Computed values

[ωB97M-V//r²SCAN+rVV10 with a CCSD(T) cluster correction] H-covered Si(001)-2×1, reaction Si2H6(g) + H* → Si2H5* + H2(g) (exchange with a surface group; the molecule's Si atom gives one of its own H atoms to the leaving group, and takes the surface's) at a surface Si atom, 2.36 nm² cell (remark: not checked against measurements): adsorption energy before reaction (negative if bound) = -0.47 eV, reaction energy (from the separated reactants to the separated products) = -0.34 eV, reaction energy (from the separated reactants to the adsorbed products, before desorption) = -0.42 eV, desorption energy of the gaseous product = 0.08 eV